compound, space group, functional, result
Na4PbS4, P-421c, r²SCAN, electron density of states mass 0.60 m_e; effective density of conduction states at 300 K 1.2e+19 per cm³; distance to the next conduction band 0.02 eV; hole mass 1.6 m_e; hole density of states mass 2.8 m_e; effective density of valence states at 300 K 1.2e+20 per cm³
monoclinic potassium hexabromotellurate, -, r2SCAN+rVV10, elastic constant (C11) 20.5 GPa; elastic constant (C12) 11.6 GPa; elastic constant (C13) 13.1 GPa; elastic constant (C22) 17.6 GPa; elastic constant (C23) 12.9 GPa; elastic constant (C33) 22.8 GPa
HgMnF₂, "R3̄m, no. 166", r2SCAN+U+rVV10, volume 19.2 Å³/atom
La₂MgPt₃Ga₄, "P4̄m2, no. 115", r²SCAN, "electrons per atom (filled shells, Ga 4s) 1.2; band centre from the Fermi level (filled shells, Ga 4s) -6.57 eV; electrons per atom (filled shells, Ga 4p) 2.3; band centre from the Fermi level (filled shells, Ga 4p) -2.76 eV"
ordered Cs₀.₅Rb₀.₅CaSb, "P4mm, no. 99", r2SCAN+rVV10, "electrons per atom (filled shells, Cs 5p) 6.0; band centre from the valence band top (filled shells, Cs 5p) -8.96 eV; electrons per atom (filled shells, Rb 4p) 6.0; band centre from the valence band top (filled shells, Rb 4p) -11.74 eV; electrons per atom (filled shells, Sb 5s) 1.8; band centre from the valence band top (filled shells, Sb 5s) -7.38 eV"
GdCoIn₅, "P4/mmm, no. 123", r²SCAN, net moment 0.00 μB/atom
TiAg₃Au₆, "P2₁/m, no. 11", r²SCAN, states at the Fermi level per eV per atom of its element (Ti 3d) 1.26; states at the Fermi level per eV per atom of its element (Ag 4d) 0.034; states at the Fermi level per eV per atom of its element (Au 5d) 0.085
YGeSe, "I4/mmm, no. 139", r²SCAN, width of hyperbolic range 0.76 eV; mean interband ε2 from 800 to 2500 nm 11
Cs5BrF4, C2/m, r2SCAN+rVV10, electron mass (at 7° from [101]) 0.40 m_e; electron mass (along b) 0.44 m_e; electron mass (at 8° from [10−1]) 0.45 m_e
CaSc₃Cu₈, "P3m1, no. 156", r²SCAN, volume 15.2 Å³/atom
ZrPd8Zn2, C2/m, r²SCAN, interband ε2 (3 eV) 16; interband ε2 (5 eV) 6.3
CuMnAm₂O₆, "P2₁/c, no. 14", r2SCAN+U, field gradient Vzz (Cu) 13.0 ×10²¹ V/m²; field gradient's asymmetry (Cu) 0.83; quadrupole coupling size (Cu) 69.2 MHz; highest NQR line (Cu) 38.4 MHz; field gradient Vzz (Mn) -1.57 ×10²¹ V/m²; field gradient's asymmetry (Mn) 0.46
Na₃GaB₄O₉, "P2₁/m, no. 11", r2SCAN shifted to the HSE06 gap, refractive index at 589 nm (at 33° from a) 1.55; refractive index at 589 nm (along b) 1.57; refractive index at 589 nm (at 24° from c) 1.60
LiAcNbN3, C2/c, r2SCAN shifted to the HSE06 gap, refractive index at 589 nm (nearly perpendicular to the bc plane) 2.84; refractive index at 589 nm (along b) 3.06; refractive index at 589 nm (at 7° from c) 3.26
Cs2RhAgH6, P-3m1, r²SCAN, energy of formation -0.30 eV/atom
CaAu₆Ge₂, "P4/mmm, no. 123", r²SCAN, reflectance (450 nm) 58 %; reflectance (550 nm) 58 %; reflectance (633 nm) 63 %; reflectance (650 nm) 63 %